Computed values

SCAN gives antifluorite Na<sub>2</sub>Te (-1.6% uniaxial strain parallel to [110]) a strain energy E<sub>s</sub> of 0.895 meV atom⁻¹ and a longitudinal stress in uniaxial tension (+) or compression (−) of -0.460 GPa.

PBEsol gives NaCl-type SrTe (-3% axial strain along [001] at fixed cross-section) a strain energy E<sub>s</sub> of 10.15 meV atom⁻¹ and a longitudinal stress in uniaxial tension (+) or compression (−) of -3.146 GPa.

LDA gives tetragonal Al<sub>2</sub>Os (space group I4/mmm) ((110)-plane biaxial strain: +1%) a strain energy E<sub>s</sub> of 3.780 meV atom⁻¹ and a half-trace of the in-plane stress tensor (compression negative) of 4.410 GPa.

Stillinger-Weber (force field) predicts that zinc-blende CdS (space group F-43m) (+1.5% biaxial strain in the (001) plane) has a strain energy E<sub>s</sub> of 4.038 meV atom⁻¹ and a half-trace of the in-plane stress tensor (compression negative) of 1.702 GPa.

SevenNet-l3i5 (machine-learned potential) gives cubic SZn ((001)-plane biaxial strain: +0.8%) a strain energy E<sub>s</sub> of 0.636 meV atom⁻¹ and a half-trace of the in-plane stress tensor (compression negative) of 0.627 GPa.

SevenNet-l3i5+D3(BJ) (machine-learned potential) predicts that 1T-S<sub>2</sub>Sn (-2.25% uniaxial strain parallel to [1-100]) has a strain energy E<sub>s</sub> of 3.625 meV atom⁻¹ and a longitudinal stress in uniaxial tension (+) or compression (−) of -2.295 GPa.

GFN1-xTB (tight binding) gives Cu (+3% uniaxial strain parallel to [111]) a strain energy E<sub>s</sub> of 1.248 meV atom⁻¹ and a longitudinal stress in uniaxial tension (+) or compression (−) of 1.461 GPa.

MACE-MPA-0 (machine-learned potential) predicts that MoSi2-type PdTi<sub>2</sub> ((001)-plane biaxial strain: -0.75%) has a strain energy E<sub>s</sub> of 0.821 meV atom⁻¹ and a half-trace of the in-plane stress tensor (compression negative) of -1.082 GPa.

PBEsol predicts that fluorite CdF<sub>2</sub> ((001)-plane biaxial strain: +0.75%) has a strain energy E<sub>s</sub> of 0.637 meV atom⁻¹ and a half-trace of the in-plane stress tensor (compression negative) of 1.480 GPa.

PBE predicts that tetragonal Ge<sub>2</sub>Si (space group I4<sub>1</sub>/amd) ((001)-plane biaxial strain: +2%) has a strain energy E<sub>s</sub> of 7.272 meV atom⁻¹ and a half-trace of the in-plane stress tensor (compression negative) of 2.486 GPa.

MACE-MPA-0+D3(BJ) (machine-learned potential) gives tetragonal B<sub>3</sub>N<sub>2</sub>P (space group I-4m2) (ε<sub>biax</sub> = +2% in the (100) plane, all other strains zero) a strain energy E<sub>s</sub> of 11.30 meV atom⁻¹ and a half-trace of the in-plane stress tensor (compression negative) of 11.91 GPa.

r2SCAN predicts that AsGa (-1.5% uniaxial strain parallel to [110]) has a strain energy E<sub>s</sub> of 2.038 meV atom⁻¹ and a longitudinal stress in uniaxial tension (+) or compression (−) of -1.865 GPa.